DFT results

Within r²SCAN, a (0001) slab of WC (P6̄m2, No. 187) (WC-type structure, 17.0 Å slab, with a stepped cut in a cell of 5.82 × 5.82 Å at 60°, on one of the slab's two faces, for the outermost C atom) is found to have a partial charge from Bader analysis of -0.79 e and a minimum C-C distance of 1.377 Å.

A (100) slab of NiSi (Pnma, No. 62) (MnP-type structure, axes b < a < c, 15.3 Å slab, cut between atomic planes 0.87 Å apart, with Ni outermost on one side and Si on the other, reconstructed in a cell of 5.56 × 6.69 Å, on the side cut with Ni outermost, for the Ni atom 0.47 Å below the outermost atom) was studied in r²SCAN (remark: r2SCAN probably overstates the clean faces' magnetism), where its partial charge from Bader analysis equals -0.32 e and its minimum Ni-Si distance equals 2.207 Å.

Within r²SCAN, the (111) surface of TiN (Fm-3m) (17.1 Å slab, with a stepped cut in a cell of 5.98 × 5.98 Å at 60°, on one of the slab's two faces, for the outermost Ti atom) (remark: r2SCAN probably overstates the clean faces' magnetism) is found to have a partial charge from Bader analysis of 1.69 e and a minimum Ti-N distance of 1.861 Å.

Within r²SCAN, a (311) slab of Si (Fd3̄m, No. 227) (one face of a slab cut with steps, 18.0 Å thick, lateral cell 7.69 by 13.33 Å, included angle 73°, Si lying 0.17 Å under that face's outermost atom) is found to have a partial charge from Bader analysis of 0.27 e and a minimum Si-Si distance of 2.274 Å.

Within r²SCAN, a (311) slab of MgO (Fm3̄m, No. 225) (16.4 Å slab, with a stepped cut in a cell of 5.14 × 5.93 Å at 107°, for the Mg atom 1.19 Å below the outermost atom) (remark: may depend on the slab's thickness) is found to have a partial charge from Bader analysis of 1.65 e and a minimum Mg-O distance of 2.005 Å.

Within r²SCAN, a (100) slab of C (Fd3̄m, No. 227) (19.6 Å thick slab, cleaved between atomic layers 0.89 Å apart, reconstructed in a 2.52 × 5.03 Å surface cell, C atom 1.48 Å below the topmost atom) is found to have a partial charge from Bader analysis of 0.01 e and a minimum C-C distance of 1.571 Å.

Within r²SCAN, the (100) surface of FeAl (Pm-3m) (17.0 Å slab, cut between atomic planes 1.42 Å apart, with Fe outermost on one side and Al on the other, reconstructed in a cell of 2.84 × 5.68 Å, on the side cut with Fe outermost, for the Fe atom 1.42 Å below the outermost atom) (remark: a lower, probably false magnetic state was set aside) is found to have a partial charge from Bader analysis of -0.68 e and a minimum Fe-Fe distance of 2.318 Å.